Simulation summary

transition-state theory on r²SCAN+rVV10 gives the reaction Cl* + SiMe3* → SiMe3Cl (ligand's removal by a reducing agent's fragment; following SiMe3Cl → SiMe3* + Cl*; the grafted Si is bonded to three W of the surface) on uncovered W(110) surface (lateral cell area of 1.13 nm²) (remark: not checked against measurements; a higher saddle may lie on the way; the products lie above the transition state) a log10 k (k in s⁻¹) at 100 °C of -17.0, a log10 k (k in s⁻¹) at 200 °C of -10.4, a log10 k (k in s⁻¹) at 300 °C of -6.1 and a log10 k (k in s⁻¹) at 400 °C of -3.0.